Simulation summary

β-silicon nitride in P6_3/m, Ge-on-N substitution (Ge_{N}), charge +2, spin 1/2, on the N site with 3 Si at a mean 1.73 Å, about C1 symmetry, nucleus: N with 3 Si at 1.68 to 1.75 Å, 3.02 Å from the atom with the most spin by HSE06 (remark: this charge is never the stable one) => ¹⁴N HFC principal value A_ii (lowest in magnitude) 13.4 MHz, ¹⁴N principal hyperfine coupling constant (middle by magnitude) 13.7 MHz, ¹⁴N HFC tensor principal value of greatest magnitude 29.1 MHz, part of the ¹⁴N hyperfine constant a_iso due to core-electron spin polarization -4.95 MHz
wurtzite GaN in P63mc, N on Ga's site, charge +1, spin 1/2, about C3v symmetry, nucleus: N with 3 Ga at 1.87 Å, 2.5 Å from the atom with the most spin by HSE06 => ¹⁴N HFC principal value A_ii (lowest in magnitude) 20.9 MHz, ¹⁴N principal hyperfine coupling constant (middle by magnitude) 20.9 MHz, ¹⁴N HFC tensor principal value of greatest magnitude 51.5 MHz, part of the ¹⁴N hyperfine constant a_iso due to core-electron spin polarization -10.0 MHz